Relaxed structures from a DFT study of interstitial O near the interface of amorphous Al2O3 on amorphous InGa3Zn2O8

They can include metastable forms and reference structures, such as a clean host or a free molecule. Learned potentials proposed many of the starting structures, and made any amorphous part.

A periodic cell (Al52Ga30In10O159Zn20), relaxed in r2SCAN:
271
Lattice="11 0 0 0 11 0 0 0 25.3497" pbc="T T T"
Ga 8.35 3.903 0.234
O 7.854 9.373 0.225
O 0.267 9.898 0.282
In 2.499 3.899 0.441
Zn 7.553 0.325 0.717
Zn 3.588 0.671 0.68
O 5.599 7.197 0.75
Ga 9.571 9.082 0.929
Ga 5.528 5.235 0.965
Ga 3.417 7.339 1.01
O 5.775 3.189 1.212
O 3.67 5.467 1.162
O 8.932 5.458 1.168
In 10.966 6.181 1.248
O 1.495 7.72 1.197
O 8.964 2.816 1.615
O 2.976 2.283 1.676
Zn 10.91 2.858 1.701
O 3.28 10.093 1.724
O 0.344 0.977 1.763
Zn 1.427 9.7 1.899
O 8.968 10.545 2.137
O 6.264 0.347 2.186
O 0.774 4.455 2.325
O 9.852 7.787 2.327
Ga 6.03 2.091 2.621
O 5.994 5.505 2.805
Zn 8.286 6.399 2.778
O 3.905 7.813 2.79
O 7.244 7.992 3.118
Ga 10.273 0.365 3.162
Zn 8.683 3.675 3.279
Ga 5.602 7.285 3.328
Ga 3.833 9.847 3.449
Ga 2.815 2.002 3.458
In 7.275 10.008 3.481
O 0.365 9.819 3.595
O 4.638 2.535 3.865
O 7.269 2.452 3.947
Zn 4.763 4.571 3.91
O 0.94 6.707 3.881
Ga 10.697 8.06 3.96
O 2.849 0.333 4.126
Ga 1.257 4.801 4.08
O 10.003 1.857 4.269
O 8.718 5.235 4.312
Zn 2.783 7.128 4.351
O 5.402 9.759 4.395
O 1.744 2.936 4.577
O 3.096 5.198 4.681
O 8.665 10.678 4.923
O 2.935 8.912 5.052
Zn 1.581 10.343 5.124
Ga 8.311 1.52 5.21
O 5.132 7.218 5.162
Ga 5.495 2.446 5.558
O 5.906 4.258 5.624
O 10.018 7.985 5.634
O 0.52 4.681 5.832
Zn 10.722 2.877 5.852
Ga 4.608 8.853 5.98
O 6.653 1.131 6.101
In 7.819 4.977 6.222
Zn 4.813 5.85 6.413
O 8.767 2.851 6.505
In 2.446 3.853 6.533
Zn 10.747 6.319 6.581
O 4.053 2.43 6.73
In 9.143 9.579 6.698
O 0.514 10.28 6.671
O 4.546 10.448 6.998
O 7.105 9.163 7.208
O 0.973 2.407 7.418
O 1.358 7.042 7.431
Ga 6.325 10.808 7.389
O 9.202 5.727 7.496
O 3.647 5.089 7.747
O 6.324 6.013 7.651
Ga 0.855 8.723 7.745
Zn 1.535 0.531 7.76
O 4.225 8.051 7.8
O 8.869 0.245 8.098
Ga 4.462 1.92 8.441
In 8.064 2.217 8.497
O 10.129 8.819 8.473
O 6.147 1.172 8.693
Zn 2.9 6.712 8.691
Ga 3.877 9.793 8.684
In 6.199 7.829 8.779
O 2.026 9.587 8.82
O 3.175 0.745 8.914
Ga 5.463 4.834 8.946
O 7.144 3.998 9.078
Ga 0.388 2.693 9.18
Zn 8.77 5.134 9.26
O 9.69 3.228 9.539
O 5.509 9.715 9.629
O 0.262 0.859 9.721
O 4.531 3.294 9.652
O 1.654 3.897 9.783
Ga 9.598 10.937 9.81
Ga 9.515 7.915 9.935
O 4.883 6.309 9.965
O 7.789 7.341 10.002
Zn 1.92 0.035 10.366
O 10.035 6.224 10.405
O 2.048 6.95 10.543
Zn 6.32 0.254 10.562
O 8.226 1.024 10.568
Ga 3.121 3.323 10.822
O 9.832 9.478 11.003
In 0.753 5.349 11.06
O 2.987 9.76 11.283
O 2.467 1.736 11.509
In 9.188 2.612 11.689
Ga 4.533 6.349 11.776
Zn 7.939 6.311 11.77
Ga 2.197 8.238 11.885
O 5.312 1.02 12.044
O 3.636 4.652 12.013
O 0.005 3.605 12.084
O 8.193 4.438 12.153
O 6.157 6.88 12.439
Zn 3.696 0.109 12.494
O 10.31 1.056 12.799
Ga 1.093 1.505 12.776
O 3.558 7.481 12.933
Ga 9.895 9.134 12.868
O 8.555 7.854 12.994
O 0.666 8.342 13.042
O 1.353 5.591 13.128
Ga 6.186 1.844 13.399
O 1.997 0.021 13.479
O 10.873 5.818 13.492
O 8.026 2.05 13.592
Ga 6.791 8.244 13.557
O 6.006 3.659 13.712
Zn 4.116 4.116 13.764
Al 7.837 4.075 13.846
O 6.581 10.038 13.776
Al 0.155 4.058 13.884
O 1.344 2.738 14.042
Al 0.681 7.143 14.391
O 9.73 10.051 14.458
Ga 9.457 0.962 14.579
O 9.508 3.864 14.616
O 7.548 5.619 14.799
Al 3.774 7.518 14.769
O 4.216 5.718 14.991
O 5.533 1.356 15.119
O 5.775 7.62 15.084
O 3.406 9.304 15.091
Al 2.047 10.486 15.13
O 2.124 6.866 15.302
Al 6.505 10.844 15.315
O 3.327 3.439 15.497
O 10.361 7.364 15.517
Al 5.903 5.797 15.596
Al 1.522 2.519 15.81
O 0.865 4.334 15.77
Al 2.561 5.158 15.83
Al 8.77 6.553 15.803
O 8.093 0.375 15.931
O 10.585 1.883 15.949
O 2.36 0.965 16.036
Al 9.95 9.073 16.018
O 0.719 9.701 16.04
O 8.244 8.281 16.085
Al 4.835 2.707 16.154
Al 9.814 3.531 16.395
O 5.854 4.149 16.475
O 5.765 9.825 16.521
Al 4.106 9.367 16.735
Al 6.582 8.227 16.752
O 9.046 5.177 16.934
O 8.132 2.872 16.993
O 4.156 7.665 17.061
O 6.767 6.387 17.161
Al 7.365 4.438 17.371
Al 8.036 1.208 17.495
O 2.649 5.315 17.585
O 4.405 1.974 17.663
O 1.646 2.604 17.747
O 2.973 10.217 17.657
Al 1.224 9.653 17.761
Al 2.782 1.05 17.904
Al 2.945 6.987 18.143
O 10.258 9.159 18.089
O 10.419 3.491 18.185
O 1.485 7.983 18.221
O 6.611 0.62 18.346
Al 1.296 4.353 18.361
O 9.443 0.837 18.5
Al 0.014 1.817 18.5
O 6.915 8.549 18.478
O 0.995 0.241 18.569
O 0.223 5.749 18.594
Al 9.559 5.078 18.935
Al 7.334 6.85 18.936
Al 10.845 7.459 18.934
O 9.088 6.891 19.047
O 7.593 4.81 19.089
Al 5.224 1.58 19.217
Al 6.456 10.075 19.396
Al 9.534 10.268 19.354
O 3.484 0.968 19.668
O 4.804 9.373 19.67
O 3.531 6.808 19.781
O 6.051 2.933 20.136
O 1.977 4.254 20.078
O 6.038 6.459 20.092
O 0.562 1.922 20.226
O 8.042 10.089 20.238
Al 1.073 0.177 20.469
Al 6.229 4.72 20.533
O 5.793 0.485 20.638
Al 4.983 7.847 20.644
O 2.192 9.768 20.594
O 9.863 4.728 20.665
O 0.267 7.528 20.662
Al 3.868 10.506 20.68
Al 3.019 5.511 20.835
O 10.531 10.341 20.77
Al 1.379 3.041 21.252
O 4.45 4.621 21.403
Al 6.65 1.84 21.492
Al 0.109 5.86 21.522
Al 1.809 8.171 21.531
O 6.329 8.59 21.629
O 1.862 6.261 21.929
O 3.666 8.195 21.895
Al 7.687 9.579 21.904
O 8.332 2.356 21.982
O 7.269 4.894 22.038
Al 8.962 4.231 22.148
O 1.086 0.433 22.269
O 2.761 2.466 22.263
O 0.463 3.976 22.397
O 3.993 10.943 22.492
Al 10.71 10.194 22.591
Al 4.204 3.411 22.677
O 9.181 9.068 22.722
O 9.847 6.053 22.757
O 7.183 0.106 22.864
O 5.698 2.477 22.854
O 0.9 8.847 23.038
Al 2.558 0.837 23.051
Al 8.517 1.365 23.469
Al 6.645 5.772 23.455
O 5.07 6.393 23.458
Al 4.277 7.913 23.496
Al 5.452 10.808 23.536
Al 9.309 7.485 23.555
O 10.022 0.485 23.88
O 9.31 3.789 23.953
Al 0.077 3.969 24.08
O 7.643 7.118 24.056
O 5.442 9.149 24.16
O 4.09 3.496 24.438
O 2.945 8.019 24.647
O 2.142 0.556 24.704
Al 5.748 2.606 24.777
O 6.681 4.585 24.837
Al 1.118 8.393 24.784
O 5.162 0.874 24.908
O 7.575 1.923 24.875
O 0.96 5.171 25.001
O 10.332 7.703 24.991
O 0.546 2.599 25.095
Al 6.636 8.2 25.081
Al 0.433 0.754 25.24

A periodic cell (Al52Ga30In10O159Zn20, charge +1, net moment 1 μB), relaxed in r2SCAN:
271
Lattice="11 0 0 0 11 0 0 0 25.3497" pbc="T T T"
Ga 8.361 3.897 0.235
O 7.87 9.381 0.229
O 0.282 9.911 0.286
In 2.512 3.908 0.436
Zn 7.565 0.333 0.706
Zn 3.607 0.681 0.675
O 5.628 7.199 0.762
Ga 9.587 9.091 0.929
Ga 5.543 5.233 0.956
Ga 3.425 7.341 1.003
O 5.793 3.188 1.21
O 3.687 5.473 1.162
O 8.947 5.456 1.163
In 10.974 6.192 1.233
O 1.508 7.729 1.196
O 8.963 2.815 1.629
O 2.992 2.293 1.671
Zn 10.909 2.876 1.691
O 3.288 10.113 1.727
O 0.363 0.997 1.767
Zn 1.44 9.705 1.902
O 8.985 10.554 2.142
O 6.271 0.342 2.169
O 0.781 4.469 2.311
O 9.864 7.792 2.327
Ga 6.026 2.08 2.615
O 6.013 5.49 2.797
Zn 8.306 6.391 2.774
O 3.926 7.827 2.773
O 7.268 7.985 3.126
Ga 10.292 0.38 3.153
Zn 8.659 3.658 3.292
Ga 5.622 7.275 3.286
Ga 2.808 2 3.446
Ga 3.849 9.865 3.445
In 7.287 10.005 3.456
O 0.372 9.829 3.604
O 4.635 2.528 3.861
Zn 4.769 4.559 3.887
O 0.958 6.725 3.879
O 7.249 2.42 3.971
Ga 10.71 8.068 3.957
O 2.851 0.339 4.135
Ga 1.258 4.822 4.058
O 9.988 1.841 4.288
O 8.72 5.223 4.321
Zn 2.811 7.132 4.315
O 5.418 9.79 4.392
O 1.73 2.942 4.558
O 3.104 5.197 4.661
O 8.635 10.662 4.947
O 2.956 8.907 5.041
O 5.158 7.22 5.129
Zn 1.599 10.324 5.128
Ga 8.305 1.503 5.235
Ga 5.501 2.432 5.549
O 5.906 4.247 5.621
O 10.046 7.985 5.644
Zn 10.697 2.914 5.824
O 0.514 4.701 5.808
Ga 4.643 8.855 5.949
O 6.665 1.157 6.182
In 7.813 4.978 6.222
Zn 4.827 5.849 6.368
O 8.759 2.864 6.516
In 2.444 3.839 6.478
Zn 10.727 6.306 6.583
O 4.035 2.405 6.704
In 9.09 9.537 6.685
O 0.556 10.272 6.703
O 4.544 10.44 6.99
O 7.067 9.123 7.215
O 0.932 2.463 7.413
Ga 6.319 10.789 7.43
O 9.174 5.749 7.528
O 1.298 7.017 7.517
Zn 1.48 0.607 7.71
O 3.654 5.054 7.694
O 6.307 6 7.657
O 4.218 8.032 7.75
Ga 0.839 8.726 7.773
O 8.773 0.22 8.088
Ga 4.401 1.878 8.415
In 7.987 2.208 8.476
O 10.091 8.828 8.469
Zn 2.909 6.69 8.592
Ga 3.84 9.758 8.642
O 6.081 1.155 8.734
In 6.166 7.801 8.782
O 3.091 0.698 8.851
Ga 5.388 4.794 8.901
O 2.028 9.427 8.943
O 7.067 3.975 9.092
Ga 0.308 2.725 9.164
Zn 8.714 5.105 9.262
O 9.604 3.221 9.551
O 4.423 3.259 9.635
O 5.47 9.693 9.603
O 0.204 0.859 9.66
O 1.538 3.937 9.816
Ga 9.544 10.938 9.783
O 4.756 6.268 9.899
Ga 9.463 7.915 9.911
O 7.739 7.325 10.069
Zn 1.854 10.987 10.316
O 10.001 6.247 10.484
Zn 6.248 0.235 10.575
O 8.174 0.999 10.579
O 2.18 6.842 10.733
Ga 2.996 3.247 10.777
O 9.797 9.48 10.986
In 0.693 5.333 11.226
O 2.973 9.8 11.319
O 2.377 1.667 11.469
Ga 3.94 6.263 11.55
In 9.136 2.565 11.693
Zn 8.158 6.316 11.807
Ga 2.161 8.339 11.95
O 5.287 1.005 12.086
O 10.972 3.497 12.108
O 3.362 4.545 12.05
O 8.207 4.452 12.158
O 5.902 6.589 12.311
O 5.873 7.926 12.274
Zn 3.625 0.181 12.51
O 10.261 0.987 12.807
Ga 1.024 1.526 12.778
Ga 9.912 9.206 12.845
O 3.436 7.419 12.966
O 8.564 7.87 13.007
O 0.617 8.348 13.026
O 0.589 5.665 13.314
Ga 6.194 1.802 13.44
O 1.933 0.033 13.492
O 8.037 2.103 13.65
O 5.994 3.642 13.651
Zn 4.141 4.131 13.747
Al 7.822 4.072 13.845
Ga 7.017 8.51 13.813
Al 0.159 4.059 13.894
O 6.724 10.278 13.896
O 1.378 2.764 14.033
Al 0.693 7.074 14.316
O 9.704 10.033 14.471
Ga 9.446 0.95 14.614
O 9.524 4.014 14.613
O 7.51 5.631 14.759
Al 3.76 7.516 14.772
O 4.239 5.732 14.979
O 5.811 7.661 15.037
O 3.406 9.311 15.07
Al 2.042 10.494 15.137
O 5.546 1.427 15.192
O 2.117 6.833 15.27
O 10.345 7.309 15.399
O 3.322 3.466 15.509
Al 6.528 10.968 15.478
Al 5.904 5.824 15.606
Al 8.774 6.511 15.74
Al 1.525 2.523 15.812
O 0.853 4.318 15.821
Al 2.56 5.155 15.844
O 10.58 1.923 15.89
O 8.151 0.402 16.019
O 2.361 0.972 16.039
O 8.231 8.265 15.99
Al 9.981 9.033 15.996
O 0.724 9.681 16.032
Al 4.819 2.759 16.198
Al 9.852 3.579 16.393
O 5.864 4.178 16.48
O 5.767 9.823 16.539
Al 4.103 9.37 16.719
Al 6.595 8.232 16.769
O 9.044 5.206 16.932
O 8.156 2.905 16.99
O 4.152 7.658 17.012
O 6.764 6.412 17.158
Al 7.377 4.455 17.38
Al 8.076 1.264 17.56
O 2.665 5.324 17.59
O 2.974 10.218 17.642
O 4.394 2.002 17.69
O 1.646 2.602 17.757
Al 1.226 9.657 17.761
Al 2.782 1.053 17.917
Al 2.958 6.996 18.142
O 10.257 9.155 18.065
O 10.425 3.501 18.193
O 1.494 7.987 18.215
O 6.619 0.643 18.334
Al 1.306 4.362 18.36
O 9.474 0.867 18.544
Al 0.037 1.839 18.543
O 6.959 8.567 18.473
O 1.003 0.244 18.572
O 0.231 5.755 18.58
Al 10.862 7.458 18.946
Al 9.572 5.088 18.952
Al 7.356 6.862 18.951
O 7.607 4.829 19.092
O 9.105 6.901 19.064
Al 5.224 1.591 19.232
Al 6.474 10.089 19.404
Al 9.558 10.273 19.354
O 3.489 0.958 19.675
O 4.822 9.376 19.651
O 3.551 6.82 19.773
O 6.068 2.941 20.137
O 1.992 4.267 20.076
O 6.054 6.47 20.093
O 0.592 1.926 20.248
O 8.064 10.112 20.235
Al 1.099 0.175 20.477
Al 6.237 4.729 20.542
O 5.81 0.491 20.631
Al 5.002 7.858 20.643
O 2.208 9.759 20.587
O 9.883 4.731 20.673
O 0.289 7.522 20.667
Al 3.882 10.494 20.683
Al 3.039 5.523 20.831
O 10.557 10.333 20.767
Al 1.41 3.055 21.26
O 4.467 4.63 21.401
Al 6.67 1.842 21.496
Al 0.137 5.855 21.541
Al 1.827 8.173 21.537
O 6.351 8.614 21.609
O 1.892 6.271 21.935
O 3.69 8.208 21.891
Al 7.71 9.596 21.902
O 8.351 2.368 21.976
O 7.283 4.905 22.038
Al 8.971 4.237 22.15
O 1.112 0.426 22.272
O 2.786 2.471 22.265
O 0.497 3.997 22.4
O 4.013 10.944 22.489
Al 10.729 10.198 22.593
Al 4.223 3.422 22.68
O 9.199 9.076 22.721
O 9.867 6.055 22.767
O 7.201 0.123 22.857
O 5.716 2.488 22.852
O 0.916 8.849 23.04
Al 2.582 0.842 23.052
Al 8.544 1.384 23.468
Al 6.662 5.78 23.459
O 5.087 6.401 23.462
Al 4.294 7.922 23.496
Al 5.472 10.812 23.533
Al 9.326 7.492 23.554
O 10.043 0.495 23.877
O 9.326 3.784 23.95
Al 0.092 3.982 24.078
O 7.661 7.127 24.054
O 5.465 9.152 24.157
O 4.109 3.508 24.44
O 2.962 8.03 24.646
O 2.159 0.568 24.704
Al 5.765 2.612 24.774
O 6.697 4.587 24.835
Al 1.134 8.405 24.785
O 5.181 0.88 24.903
O 7.595 1.934 24.873
O 0.978 5.185 24.995
O 10.346 7.716 24.992
O 0.558 2.612 25.096
Al 6.655 8.205 25.083
Al 0.452 0.766 25.239

A periodic cell (Al52Ga30In10O159Zn20), relaxed in r2SCAN:
271
Lattice="11 0 0 0 11 0 0 0 25.3497" pbc="T T T"
Ga 8.346 3.902 0.231
O 7.86 9.367 0.224
O 0.269 9.894 0.287
In 2.494 3.893 0.445
Zn 7.576 0.321 0.716
Zn 3.58 0.671 0.68
O 5.591 7.192 0.727
Ga 9.576 9.075 0.936
Ga 5.525 5.227 0.951
Ga 3.424 7.338 0.996
O 8.942 5.459 1.148
O 5.776 3.18 1.204
O 3.67 5.464 1.152
O 1.503 7.719 1.191
In 10.978 6.178 1.254
O 8.961 2.811 1.606
O 2.975 2.278 1.681
Zn 10.909 2.846 1.713
O 3.281 10.095 1.725
O 0.349 0.967 1.774
Zn 1.43 9.703 1.908
O 8.987 10.542 2.136
O 6.278 0.333 2.173
O 0.782 4.445 2.324
O 9.87 7.785 2.338
Ga 6.044 2.076 2.608
O 6.011 5.499 2.78
Zn 8.3 6.396 2.761
O 3.926 7.815 2.769
O 7.259 7.995 3.08
Ga 10.287 0.352 3.187
Zn 8.688 3.662 3.276
Ga 5.622 7.281 3.299
Ga 3.848 9.849 3.444
Ga 2.827 1.99 3.464
In 7.298 10.007 3.477
O 0.391 9.816 3.624
O 7.286 2.424 3.937
O 4.656 2.518 3.857
Zn 4.792 4.552 3.891
O 0.97 6.705 3.856
Ga 10.726 8.052 3.97
O 2.857 0.322 4.138
Ga 1.281 4.802 4.072
O 10.03 1.865 4.277
O 8.735 5.233 4.287
Zn 2.815 7.119 4.315
O 5.424 9.761 4.381
O 1.765 2.938 4.58
O 3.128 5.196 4.654
O 8.719 10.667 4.907
O 2.97 8.891 5.041
O 5.179 7.213 5.136
Ga 8.344 1.511 5.21
Zn 1.62 10.312 5.168
Ga 5.532 2.429 5.543
O 5.939 4.242 5.596
O 10.086 7.987 5.66
O 0.564 4.712 5.829
Zn 10.731 2.922 5.872
Ga 4.645 8.842 5.96
O 6.687 1.11 6.088
In 7.848 4.986 6.201
Zn 4.851 5.836 6.375
O 8.781 2.869 6.485
In 2.481 3.842 6.515
Zn 10.819 6.336 6.643
O 4.091 2.417 6.718
In 9.197 9.57 6.703
O 0.632 10.258 6.769
O 4.586 10.43 6.986
O 7.162 9.159 7.201
O 0.999 2.473 7.441
Ga 6.362 10.796 7.389
O 9.24 5.717 7.465
O 6.363 6.001 7.612
O 1.377 7.057 7.579
O 3.694 5.069 7.71
Zn 1.516 0.601 7.825
O 4.276 8.039 7.772
Ga 0.898 8.748 7.915
O 8.935 0.286 8.025
Ga 4.492 1.91 8.432
In 8.102 2.231 8.478
O 10.129 8.888 8.551
O 6.185 1.179 8.677
Zn 2.993 6.689 8.685
In 6.258 7.811 8.742
Ga 3.921 9.767 8.672
O 3.212 0.708 8.873
Ga 5.503 4.812 8.913
O 7.189 4.011 9.082
O 2.113 9.47 9.051
Ga 0.437 2.753 9.227
Zn 8.873 5.158 9.249
O 9.712 3.233 9.527
O 4.538 3.286 9.645
O 5.578 9.708 9.594
O 0.366 0.868 9.664
Ga 9.705 10.928 9.714
O 1.673 3.994 9.811
O 4.896 6.277 9.908
O 7.854 7.251 9.956
Ga 9.562 7.924 10.061
O 10.269 6.262 10.244
Zn 2.118 0.084 10.452
Zn 6.356 0.279 10.543
O 8.301 0.992 10.517
Ga 3.121 3.319 10.812
O 2.377 6.904 10.801
O 9.978 9.543 10.987
In 0.837 5.406 11.209
O 3.2 9.807 11.403
O 2.407 1.777 11.476
In 9.196 2.583 11.649
Zn 7.659 6.233 11.653
Ga 4.241 6.384 11.666
O 5.352 1.122 11.983
O 10.978 3.584 12.039
Ga 2.291 8.377 12.011
O 8.197 4.458 12.098
O 3.506 4.647 12.051
O 5.954 6.868 12.345
O 8.9 7.657 12.627
O 10.357 1.002 12.816
Ga 1.169 1.461 12.822
O 7.935 8.811 12.779
Ga 9.992 9.305 12.829
Zn 4.066 10.815 12.819
O 3.563 7.533 13.103
O 0.721 8.404 13.059
Ga 6.173 1.964 13.348
O 0.686 5.663 13.313
Ga 6.243 8.32 13.43
O 2.117 0.02 13.524
O 8.04 2.111 13.564
O 6.009 3.757 13.671
Al 0.131 4.061 13.789
Al 7.847 4.141 13.799
Zn 4.114 4.187 13.781
O 5.817 10.104 13.756
O 1.319 2.77 14.049
Al 0.707 7.085 14.293
O 9.746 10.053 14.484
Ga 9.425 0.963 14.563
O 9.529 4.028 14.57
O 7.505 5.662 14.757
Al 3.708 7.496 14.946
O 5.441 1.463 15.069
O 4.19 5.708 15.071
O 5.736 7.635 15.115
O 3.364 9.294 15.192
Al 2.026 10.471 15.174
O 2.061 6.803 15.335
O 10.326 7.293 15.33
Al 6.279 10.903 15.289
O 3.269 3.449 15.514
Al 5.889 5.802 15.616
Al 8.76 6.521 15.745
O 7.931 0.377 15.802
Al 1.468 2.508 15.824
O 10.52 1.896 15.882
O 0.8 4.28 15.913
Al 2.503 5.122 15.884
Al 9.981 9 15.968
O 2.297 0.957 16.071
O 8.291 8.256 16.09
O 0.705 9.652 16.068
Al 4.773 2.748 16.18
Al 9.855 3.584 16.364
O 5.843 4.148 16.484
O 5.728 9.822 16.542
Al 6.635 8.254 16.731
Al 4.077 9.351 16.832
O 8.138 2.861 16.922
O 9.02 5.185 16.917
O 4.062 7.628 17.044
O 6.743 6.407 17.154
Al 7.995 1.188 17.407
Al 7.369 4.404 17.359
O 2.625 5.281 17.631
O 4.361 1.97 17.668
O 2.926 10.218 17.708
O 1.59 2.571 17.784
Al 1.183 9.629 17.803
Al 2.732 1.048 17.934
O 10.248 9.118 18.114
O 10.364 3.476 18.201
Al 2.895 6.951 18.173
O 6.587 0.626 18.318
O 1.456 7.959 18.254
O 9.402 0.8 18.425
Al 1.239 4.332 18.358
Al 10.96 1.808 18.532
O 6.913 8.559 18.464
O 0.938 0.225 18.594
O 0.179 5.737 18.593
Al 7.309 6.848 18.921
Al 9.524 5.064 18.961
Al 10.809 7.441 18.968
O 7.576 4.782 19.075
O 9.053 6.873 19.083
Al 5.2 1.573 19.214
Al 9.514 10.259 19.339
Al 6.44 10.079 19.389
O 4.78 9.36 19.636
O 3.456 0.962 19.683
O 3.515 6.795 19.795
O 6.033 2.918 20.134
O 1.935 4.249 20.085
O 6.019 6.444 20.075
O 8.024 10.098 20.228
O 0.511 1.912 20.252
Al 1.041 0.165 20.482
Al 6.208 4.706 20.527
O 5.776 0.468 20.617
Al 4.966 7.836 20.633
O 2.16 9.753 20.591
O 9.849 4.709 20.683
O 0.247 7.501 20.688
Al 3.84 10.482 20.674
Al 2.999 5.491 20.841
O 10.495 10.338 20.775
Al 1.358 3.03 21.258
O 4.432 4.6 21.395
Al 6.638 1.816 21.487
Al 1.791 8.158 21.541
Al 0.105 5.832 21.552
O 6.316 8.591 21.596
O 1.861 6.255 21.946
O 3.657 8.212 21.884
Al 7.675 9.573 21.891
O 8.317 2.349 21.973
O 7.25 4.886 22.03
Al 8.936 4.215 22.152
O 1.07 0.417 22.276
O 2.744 2.453 22.263
O 0.469 3.981 22.409
O 3.98 10.934 22.483
Al 10.688 10.184 22.598
Al 4.191 3.394 22.673
O 9.162 9.057 22.721
O 7.168 0.108 22.843
O 5.684 2.459 22.847
O 9.836 6.035 22.779
O 0.884 8.84 23.042
Al 2.546 0.825 23.05
Al 6.632 5.772 23.447
O 5.057 6.391 23.426
Al 8.511 1.367 23.466
Al 4.273 7.916 23.483
Al 5.441 10.809 23.528
Al 9.303 7.477 23.561
O 10.007 0.475 23.884
O 9.3 3.757 23.946
O 7.631 7.116 24.047
Al 0.066 3.961 24.088
O 5.447 9.146 24.143
O 4.084 3.49 24.434
O 2.945 8.023 24.636
O 2.134 0.551 24.704
Al 5.739 2.593 24.773
O 6.678 4.583 24.827
Al 1.116 8.394 24.787
O 5.146 0.867 24.901
O 7.563 1.912 24.869
O 0.955 5.163 25.004
O 10.328 7.702 24.996
O 0.537 2.591 25.101
Al 6.637 8.203 25.076
Al 0.429 0.748 25.249
